1. BiSbSeTe2 in C2/m, sheet, 1 layer: PBE+D3 electron affinity 4.5 eV
2. Ga1 N2 Sc1 in R-3m, No. 166, (11-20) face, 6.2 Å thick film: DFT-PBEsol electron affinity 3.0 eV
3. Cd4 Mg1 Se5 in R3m, No. 160, (11-20) face, 8.7 Å thick film: PBEsol+D3 electron affinity 4.2 eV
4. rhombohedral Bi2Se3, isolated sheet, 2L: PBE0@PBE electron affinity 4.7 eV
5. Al1 Ga1 P3 Tl1 in Imm2, No. 44, (010) face, 8.0 Å thick film: DFT-PBE electron affinity 4.1 eV
6. Ga2 N1 P1 in P3m1, No. 156, (11-20) face, 5.3 Å thick film: DFT-PBEsol electron affinity 4.4 eV
7. In4 S2 Se1 Te1 in Cm, No. 8, isolated sheet, 3L: r2SCAN+D3(BJ) (remark: doubtful) electron affinity 4.2 eV
8. 1T-HfSe2, isolated sheet, 3L: rev-vdW-DF2 electron affinity 5.3 eV